Simulation summary

LiAgMnCl4 [Imma] by r2SCAN+U => critical temperature for antiferromagnetic order 3.5 K, MFA critical temperature Tc 6.1 K, TCW -0.36 K, bandwidth of spin-wave excitations 1.3 meV, maximum magnon velocity v_max 0.28 km s⁻¹, magnon velocity (minimum) 0.06 km s⁻¹
AgP₄N₇ [#31] by DFT (r2SCAN) => ΔE(VB1–VB2) 0.00 eV
Ca2CuIn3 [Cm] by DFT (r2SCAN) => per-atom electron population of the occupied Cu(3d) states 9.8, mean energy of the filled copper 3d states measured from the Fermi level -2.91 eV, per-atom electron population of the occupied In(5s) states 1.3, mean energy of the filled indium 5s states measured from the Fermi level -5.65 eV, per-atom electron population of the occupied In(5p) states 2.7, mean energy of the filled indium 5p states measured from the Fermi level -2.32 eV
Ta-Co-Pd compound TaCo₂Pd [#123] by DFT (r2SCAN) => 5d-projected local density of states at the Fermi level per eV per tantalum atom 0.10, 3d-projected local density of states at the Fermi level per eV per cobalt atom 0.35, 4d-projected local density of states at the Fermi level per eV per palladium atom 0.087
sodium thorium neptunium nitride Na₂ThNpN₄ [#10] by DFT (r2SCAN) => per-atom electron population of the occupied Np(5f) states 3.8, normalized first moment of the occupied Np 5f projected density of states about the VBM -1.27 eV, per-atom electron population of the occupied N(2p) states 3.9, normalized first moment of the occupied N 2p projected density of states about the VBM -2.05 eV
Sc5Ni3 [P63/mcm] by DFT (r2SCAN) => unscreened plasma energy of the conduction electrons 2.56 eV, lowest unscreened intraband plasma energy over electric-field directions 2.18 eV, first (lowest) plasmon energy 12.71 eV, opaque-surface solar absorptance α_sol 40 %, light transmittance τv of a 10 nm layer 22 %, width of the hyperbolic region 0.00 eV
Ag-Zn-Al compound Ag₃Zn₂Al₃ [#2] by DFT (r2SCAN) => Im ε_inter at ħω = 0.5 eV 133, Im ε_inter at ħω = 0.75 eV 87, Im ε_inter at ħω = 1 eV 50, Im ε_inter at ħω = 1.25 eV 36, Im ε_inter at ħω = 1.5 eV 28, Im ε_inter at ħω = 2 eV 18
Ba-Sc-Ga compound BaScGa [#129] by DFT (r2SCAN) => density of electronic states at εF 0.16 per eV per atom